First-principles data

the Ca-Rh-Sn compound CaRhSn<sub>3</sub> (I4mm, No. 107) was studied in r2SCAN meta-GGA, where its plasma frequency equals 3.98 eV, its rms Fermi velocity equals 6.48 ×10⁵ m/s, its resistivity times mean free path equals 20.9 ×10⁻¹⁶ Ω m², its lowest plasma frequency equals 3.64 eV, its highest plasma frequency equals 4.58 eV and its resistivity times mean free path along best axis equals 16.0 ×10⁻¹⁶ Ω m². Within r2SCAN meta-GGA, Zr2MnNi2 (Immm) is found to have a field gradient Vzz (Zr) of -0.37 ×10²¹ V/m², a field gradient's asymmetry (Zr) of 0.24, a quadrupole coupling size (Zr) of 1.57 MHz, a highest NQR line (Zr) of 0.466 MHz, a field gradient Vzz (Mn) of 7.32 ×10²¹ V/m² and a field gradient's asymmetry (Mn) of 0.42. Within r2SCAN meta-GGA, the strontium rhodium silver phosphide SrRhAgP (P4/nmm, No. 129) is found to have a mean Bader charge (Sr) of 1.36 e, a mean Bader charge (Rh) of -0.23 e, a mean Bader charge (Ag) of -0.47 e and a mean Bader charge (P) of -0.66 e. Y2Ni3PtIn2 (P3m1) was studied in r2SCAN meta-GGA, where its unscreened plasma energy of free electrons equals 4.41 eV, its least unscreened plasma energy over polarisations equals 3.62 eV, its lowest plasmon equals 12.85 eV, its plasmonic quality −ε1/ε2 at 633 nm equals 0.34, its sunlight absorbed by an opaque piece equals 39 % and its daylight through a 10 nm film equals 32 %.